formula, space group, system, theory, remark, highest Γ-point phonon frequency [cm^-1]
B20 ruthenium monosilicide, -, under biaxial strain of -0.75% in the (001) plane, r2SCAN, without LO-TO splitting, 451
cubic tungstic oxide, -, "ε_[110] = -2%, uniaxial", PBE, without LO-TO splitting, 601
Sc2CS, R3m, -, PET-MAD-S 1.6 (machine-learned potential), without LO-TO splitting, 655
carbon, -, "2D slab, ΔL/L_0 = +4% along the in-plane direction orthogonal to a shortest lattice vector, other dimensions clamped", GFN1-xTB (tight binding), without LO-TO splitting, 1419